Simulation summary

[r2SCAN+rVV10] CoNiPt4 (P4/mmm, #123), (101) facet, d_slab = 10.5 Å (remark: doubtful: it includes the strain energy of another functional's geometry): surface energy σ = 2.45 J m-2